When CaSe$_2$ [Pa$\bar{3}$] is calculated with r2SCAN+rVV10, the mean Bader basin volume (Ca) is 14.1 Å³ and the mean Bader basin volume (Se) is 34.8 Å³.